Simulation summary

1. lanthanum yttrium oxide (LaYO3) [P3m1, #156], pressurized to 10 GPa: DFT (PBEsol) atomic volume 14 Å^3/atom